## a-HfO2-coated a-Al2O3, O atom (bonded to 2 Hf at 1.93 to 1.95 Å with an angle of 149°; 5.7 Å from the defect's centre; 4.8 Å into the amorphous HfO2 from the interface) at an O vacancy (charge 0; 1.7 Å into the amorphous HfO2 from the interface) in a stack
PBEsol ΔSCF on HSE06 geometries results
remark: atoms' shifts narrowly missed their lab check; one small model of the interface
O 1s core-level shift with respect to the mean binding energy in the interior of a-HfO2 without the defect: -0.38 eV
O 1s initial-state shift with respect to the average binding energy in the interior of the amorphous HfO2 without the defect: -0.39 eV
O 1s CLS, screening part (ref. mean line inside defect-free a-HfO2): 0.01 eV

## amorphous Ga2O3, O atom (bonded to 3 Ga; 2.98 Å from the defect) at an O vacancy (charge 0; the missing O was bonded to 3 Ga; nearest metals Ga at 1.3 Å, Ga at 1.7 Å, Ga at 2.4 Å, Ga at 3.3 Å and Ga at 3.7 Å)
LAK on r2SCAN geometries results
remark: such values missed their lab check; a learned potential made the glass
electric quadrupole coupling constant C_Q of the O-17 nucleus: 5.73 MHz

## clean anatase TiO2(101) surface, ordered monolayer of the phosphonic acid C12H11O3P (R-PO(OH)2 → RPO3H* + H*, R = biphenyl-4-yl, H* on a surface anion), 3.45 molecules per nm², 2 per cell
rev-vdW-DF2 results
remark: this kind of calculation missed its lab check
monolayer height, measured from the uncoated surface's highest atom to the molecules' highest atom with H omitted: 9.4 Å

## wurtzite Al0.67Sc0.33N co-doped with Zn (8.33% of cation sites) and Ti (8.33% of cation sites), stress-free, one quasi-random Al24Sc16Ti4Zn4N48 cell
DFT-r2SCAN results
static dielectric constant perpendicular to c at fixed strain: 10.47
static dielectric tensor component ε33 at fixed strain: 15.71